Crystal	Case	Functional	ΔE_ZPE for the barrier measured from the adsorbed state [eV]	ZPE correction to the transition-state energy (vs. separated reactants) [eV]	Zero-point correction to the adsorption energy before reaction [eV]	Difference in zero-point vibrational energy between the product and the separated reactants [eV]
bare Cu(111)	etch step CF4(g) → CF3 (on 1 Cu) + F (on 3 Cu) (CF4 breaking its C-F bond), 0.88 nm² cell	r2SCAN+rVV10	-0.10	-0.09	0.01	-0.08